Simulation summary

We ran r²SCAN+rVV10 on the reaction O-H* + RuCpEt(CO)2 → O-Ru(C5H5)(CO)2* + C2H6 (RuCpEt(CO)2 = dicarbonyl(cyclopentadienyl)(ethyl)ruthenium) on amorphous SiO₂ surface with an OH density of 4.1 nm⁻² (surface cell area 1.45 nm²) (remark: not checked against measurements; one patch of a glass that a learned potential made; the slab has a lower form) and found that its reaction energy before product desorption, relative to the separated reactants is -1.36 eV, its ΔE_rxn (separated reactants → separated products) is -1.17 eV and its desorption energy of the gaseous by-product is 0.19 eV.

We ran PW6B95-D3(BJ)//ωB97X-D3(BJ) on the product complex of the gas-phase reaction Hf(CH3O)(MeCp)2(CH3) + cyclo[NHSiH2NHSiH2] → Hf(cyclo[NSiH2NHSiH2])(MeCp)2(CH3) + CH3OH (singlet; second reactant: a molecular model of a silazane ring of two Si; surface modeled: silicon nitride) (remark: not checked against measurements; a structure keeps a stray imaginary mode) and found that its relative enthalpy at 298 K (vs. separated reactants) is -3.6 kJ/mol.

When a calcium dopant on a gallium site in GaN (gallium nitride) (net charge -1 e) is calculated with HSE06 hybrid DFT, the d_Ca–N (3 nearest N) is 2.19 Å, the radial force constant k_r between Ca and each of its 3 nearest N neighbours is 8.7 eV/Å², the distance between Ca and its 4th closest N neighbour is 2.23 Å and the Ca–N stretching force constant for the 4th nearest N atom is 7.3 eV/Å².

We ran CCSD(T)//ωB97X-D3(BJ) on the gas-phase dissociative electron attachment e⁻ + CF2Cl2 → CF2Cl + Cl⁻ (remark: not checked against measurements) and found that its thermochemical threshold E_th(0 K) is -0.08 eV.

We ran r²SCAN+rVV10//rev-vdW-DF2 on the cyclic adsorbate cyclo[CCCH₂CH₂CCCH₂CH] on a Rh(211) slab (remark: the same calculation in rev-vdW-DF2 missed its lab check; the slab's lower magnetic state isn't used) and found that its E_form using CH₄ gas and H₂ gas as references is 7.83 eV.

We ran ωB97M-V/SMD//B3LYP-D4 on the TS1 structure on the aqueous-phase pathway for Si–O scission of Si(OH)F₂-OSiH₃ (a molecular model of SiO₂) by the H₂PO₄⁻ anion (3 further explicit waters, etchant at 1 mol/L, associative path; at this point: Si-O forms) and found that its Wiberg bond index (WBI) for the Si-O bond to the departing group is 0.73, its IAO charge on the central Si atom is 2.00 e, its intrinsic atomic orbital (IAO) charge of the departing oxygen is -1.02 e and its Wiberg bond order of the Si–O bond being formed is 0.21.

When bis(ethylcyclopentadienyl)ruthenium adsorbed on a full inhibitor layer of bis(dimethylamino)dimethylsilane (bound by SiMe2(NMe2)2 + H* → SiC4H12N* + C2H7N; 1.8 per nm²), less one molecule per cell, on amorphous Al₂O₃ surface with an OH density of 7.2 nm⁻² (10 Pa gas pressure, 1.11 nm² cell) is calculated with transition-state theory on r²SCAN+rVV10 (remark: not checked against measurements; one patch of a glass that a learned potential made; the slab has a lower form; with estimated vibrations), the log10 of the equilibrium site occupancy (fraction of sites) by the intact molecule at 250 °C, neglecting reactions is -3.9.

We ran r2SCAN meta-GGA on Hf on Y's site in cubic Y2O3 [Ia-3] (in its lowest form at each charge) (remark: not checked against measurements) and found that its lowest principal value of the defect elastic dipole, q = -1, Fermi energy at the valence-band maximum (expansion positive) is -4.9 eV, its second-largest principal value of the elastic dipole tensor P_ij at q = -1 with the Fermi level at the valence band edge (positive sign for expansion) is -0.1 eV and its largest principal value of the elastic dipole tensor in charge state -1 with the Fermi level at the VBM (positive for lattice expansion) is 2.2 eV.